Calculated properties

Compound  Symmetry  Case  Method  Remark  Result
Pt5Ag6  -  (100) film, about 9 Å thick ({211} on the underlying cubic axes), with Au for the outermost Pt  HSE  -  density of electronic states g(E) within roughly 0.2 eV on either side of the Fermi level 0.290 states/eV per atom
PdCuZnAl  -  (110) film, about 11 Å thick, with In for the outermost Al  HSE  -  density of electronic states g(E) within roughly 0.2 eV on either side of the Fermi level 0.267 states/eV per atom
Ti3Ir2Ge3  P-62m  (10-10) surface, 12.2 Å film  optB88-vdW  -  density of electronic states g(E) within roughly 0.2 eV on either side of the Fermi level 0.872 states/eV per atom
Sc1 Y2 Zn1  P4mm, No. 99  -  r²SCAN  -  density of electronic states g(E) within roughly 0.2 eV on either side of the Fermi level 1.114 states/eV per atom; average electron speed at the Fermi level 2.144 10⁵ m/s
TiVAl2  -  (100) film, about 8 Å thick ({110} on the underlying tetragonal axes), with In for the outermost Al  r²SCAN  doubtful  density of electronic states g(E) within roughly 0.2 eV on either side of the Fermi level 0.654 states/eV per atom; spin polarisation near the Fermi level -11.85 %; largest single-site spin moment (m_max) 1.778 μ_B
Ni3In4  C2/m  (001) surface, 9.8 Å film  BLYP  -  density of electronic states g(E) within roughly 0.2 eV on either side of the Fermi level 0.609 states/eV per atom
La5 Pt1 Zn4(110) slab  P4/mmm, No. 123  thickness t = 5.2 Å  HSE  -  density of electronic states g(E) within roughly 0.2 eV on either side of the Fermi level 0.935 states/eV per atom
Ag4 Ca5 Pd1(110) slab  P4/mmm, No. 123  thickness t = 7.6 Å  r²SCAN  -  density of electronic states g(E) within roughly 0.2 eV on either side of the Fermi level 0.557 states/eV per atom